First-principles data

Crystal	Symmetry	System	Functional	Remark	Result
Heusler SnFe₂V	-	antimony incorporated on the tin sublattice, with 25% antimony	DFT-PBEsol	not the ground state	unit-cell parameter a 5.916 Å; mean dopant-site bond length (CN = 8) 2.546 Å; volume change per atom 0.188 %
Na2AgSn	P63/mmc	(10-10) surface, 4.2 Å film	WC	doubtful: it includes the strain energy of another functional's geometry	surface energy σ 0.57 J m-2
In6SbAs5	P31m	-	DFT-PBE	-	theoretical E_g 0.00 eV
In₃PSb₂	P3m1	(112̄0) surface, film 4.5 angstroms in thickness	DFT-PBEsol	-	IP 5.00 eV